* UTaO5 [P2221]: r²SCAN+rVV10 average discharge voltage to a 0.05 V cutoff vs. Li metal 0.66 V, capacity for lithium uptake on discharge to 0.05 V 537 mAh/g, volume change on Li uptake down to 0.05 V 60 %
* Li3VO4 [I-42m], metal: Li, role: anode: r2SCAN average discharge voltage to a 0.05 V cutoff vs. Li metal 0.67 V, capacity for lithium uptake on discharge to 0.05 V 987 mAh/g, volume change on Li uptake down to 0.05 V 30 %
* rhombohedral CuTaO3 [R-3c]: r2SCAN average discharge voltage to a 0.05 V cutoff vs. Li metal 0.97 V, capacity for lithium uptake on discharge to 0.05 V 596 mAh/g, volume change on Li uptake down to 0.05 V 99 %
* tetragonal NdVO4 [I41/amd], metal: Li, role: anode: r2SCAN average discharge voltage to a 0.05 V cutoff vs. Li metal 0.89 V, capacity for lithium uptake on discharge to 0.05 V 517 mAh/g, volume change on Li uptake down to 0.05 V 27 %
* monoclinic Li5Sr4Mn2N8 [C2], metal: Li, role: anode: r2SCAN average discharge voltage to a 0.05 V cutoff vs. Li metal 0.45 V, capacity for lithium uptake on discharge to 0.05 V 150 mAh/g, volume change on Li uptake down to 0.05 V 28 %
* monoclinic PaUTiO6 [Pc], metal: Li, role: anode: PBE average discharge voltage to a 0.05 V cutoff vs. Li metal 0.31 V, capacity for lithium uptake on discharge to 0.05 V 514 mAh/g, volume change on Li uptake down to 0.05 V 82 %
* orthorhombic Fe2TiO4 [Imma]: r²SCAN+rVV10 average discharge voltage to a 0.05 V cutoff vs. Li metal 1.09 V, capacity for lithium uptake on discharge to 0.05 V 959 mAh/g, volume change on Li uptake down to 0.05 V 79 %
* orthorhombic LaScS3 [Pnma]: r²SCAN+rVV10 average discharge voltage to a 0.05 V cutoff vs. Li metal 0.48 V, capacity for lithium uptake on discharge to 0.05 V 383 mAh/g, volume change on Li uptake down to 0.05 V 47 %